Simulation summary

Task: estimate the r²SCAN+rVV10 result for calcium and tantalum co-doped HfO2, antipolar orthorhombic phase (Pbca), at 6.25% and 12.5% of cation sites, respectively (no applied stress, one SQS realization with cell contents Hf26Ta4Ca2O64).
Answer: effective coordination number of tantalum 6.6, average bond length of Ta 2.045 Å, effective coordination number of hafnium 6.8, average bond length of Hf 2.131 Å, effective coordination number of calcium 6.7 and average bond length of Ca 2.290 Å

Task: estimate the r²SCAN+rVV10 result for polar orthorhombic (Pca21) ZrO2 with Mg on 6.25% of the cation sites and Ta on 12.5% of the cation sites (no applied stress, one SQS realization with cell contents Zr26Ta4Mg2O64).
Answer: effective coordination number of tantalum 6.5, average bond length of Ta 2.040 Å, effective coordination number of zirconium 6.6, average bond length of Zr 2.139 Å, effective coordination number of magnesium 6.2 and average bond length of Mg 2.150 Å